[r2SCAN+rVV10] bare Si(001)-2×1, band of the bend of SiH bonded to two Cl and Ge (the higher in wavenumber of 2 such; one mode per cell) at the reacting site after the step SiH2Cl2(g) → SiHCl2* + H* (at the two atoms of one dimer (bare Si and bare Ge)), simulation cell of 2.4 nm² (remark: not checked against measurements; this method's intensities are noisy on Si and Ge, and weak ones by twofold or more; the product may have lower forms): absolute IR intensity A per cell (E-field perpendicular to the surface) = 0.8 km/mol
[rev-vdW-DF2] a-SiO₂ with 4.1 surface OH sites per nm², band of the rock of CH3 bonded to N (mixed with the rock of CH3 bonded to C; the lower in wavenumber of 2 such; 4 modes per cell) at the reacting site before the step O-H* + O-Hf(NEtMe)3* → (O)2Hf(NEtMe)2* + HNEtMe (earlier: Hf(NEtMe)4 binds at O-H and loses NEtMe as HNEtMe), simulation cell of 1.5 nm² (remark: not checked against measurements; one small patch, and a learned potential made the glass): absolute IR intensity A per cell (E-field perpendicular to the surface) = 1.0 km/mol